{"formula": "orthorhombic ScZr2Au3Al3", "sg": "#38", "xc": "PBEsol+SOC", "density of states within about 0.2 eV of the Fermi level [states/eV per atom]": 0.412}
{"formula": "tetragonal IrAl8", "sg": "#139", "case": "biaxially strained by -1.5% in the (110) plane", "xc": "HSE06", "density of states within about 0.2 eV of the Fermi level [states/eV per atom]": 0.366, "energy relative to the unstrained cell [meV/atom]": 4.672, "mean in-plane stress, positive in tension [GPa]": -3.512}
{"formula": "cubic Ta6PdPt", "sg": "#200", "case": "-1.6% uniaxial deformation along [111]", "xc": "r²SCAN", "density of states within about 0.2 eV of the Fermi level [states/eV per atom]": 0.995, "energy relative to the unstrained cell [meV/atom]": 3.039, "uniaxial stress, positive in tension [GPa]": -3.521}
{"formula": "hexagonal MoReTe4", "sg": "#187", "xc": "LDA", "density of states within about 0.2 eV of the Fermi level [states/eV per atom]": 0.674}